Simulation summary

[r²SCAN+U] NpWO6 (space group P4): formation energy = -2.6 eV per atom
[r2SCAN meta-GGA] SrSi(BO3)2 (space group No. 148): formation energy = -2.9 eV per atom
[r2SCAN meta-GGA] PbBi4Ta2O11Te (space group No. 4): formation energy = -1.9 eV per atom
[HSEsol] MgAuSeI (space group No. 26): formation energy = -0.7 eV per atom
[r2SCAN meta-GGA] Zr6NbN8 (space group No. 212): formation energy = -1.8 eV per atom
[r²SCAN+rVV10] Ba3Sr3Ag4Te14 (space group No. 176): formation energy = -1.1 eV per atom
[r²SCAN+U] VWO4 (space group No. 113): formation energy = -2.3 eV per atom
[r2SCAN meta-GGA] Suzuki-type Li6MgBr8 (space group Fm-3m): formation energy = -1.7 eV per atom
[r2SCAN meta-GGA] CsBa4SrTa3Nb3O18 (space group No. 25): formation energy = -3.1 eV per atom
[r2SCAN meta-GGA] Hf2Ni2AlAs (space group I-42d): formation energy = -0.8 eV per atom
[rev-vdW-DF2] BiPo2Te2 (space group R-3m): formation energy = -0.1 eV per atom
[r2SCAN meta-GGA] MnSi6C5N2 (space group No. 119): formation energy = -0.5 eV per atom
[r2SCAN meta-GGA] Cu3Au-type TiIr3: formation energy = -0.8 eV per atom
[r2SCAN meta-GGA] LiGd3W3SiO16 (space group No. 81): formation energy = -3.0 eV per atom
[r2SCAN meta-GGA] Li2GeO3 (space group No. 12): formation energy = -2.1 eV per atom
[r2SCAN meta-GGA] Y5Ni2Bi (space group No. 140): formation energy = -0.5 eV per atom
[DFT (PBEsol)] Y5NbMo2O16 (space group No. 13): formation energy = -3.1 eV per atom
[r²SCAN+rVV10] Li2InAlSi2 (space group No. 122): formation energy = -0.2 eV per atom
[r2SCAN meta-GGA] Ti3O5 (space group No. 12): formation energy = -3.2 eV per atom [lab value: formation enthalpy = -2458 kJ/mol (monoclinic)]
[r2SCAN meta-GGA] FeCo6Si3 (space group P21/m): formation energy = -0.3 eV per atom
[r²SCAN+U] Li2HfMoO6 (space group No. 146): formation energy = -2.7 eV per atom
[DFT (PBEsol)] TiNiSb2 (space group No. 164): formation energy = -0.4 eV per atom
[r2SCAN meta-GGA] KSr2BiTi4O12 (space group No. 99): formation energy = -3.1 eV per atom
[r²SCAN+U] SmMoO3 (space group No. 62): formation energy = -2.9 eV per atom
[r²SCAN+rVV10] Na4Li2WNiAs4 (space group I222): formation energy = -0.5 eV per atom
[r2SCAN meta-GGA] Ga3O4 (space group P2/m): formation energy = -1.9 eV per atom
[r2SCAN meta-GGA] In15AlO24 (space group No. 41): formation energy = -1.9 eV per atom
[r²SCAN+rVV10] stannite Cu2HgSiTe4 (space group I-42m): formation energy = -0.1 eV per atom
[r²SCAN+rVV10] ZnIn22SnO32 (space group No. 160): formation energy = -1.7 eV per atom
[r²SCAN+U] TlPb3Cu2GaSiO8 (space group P-1): formation energy = -1.6 eV per atom
[rev-vdW-DF2] MgAs2I2 (space group No. 166): formation energy = -0.6 eV per atom
[r²SCAN+rVV10] TlBiSb (space group No. 187): formation energy = 0.0 eV per atom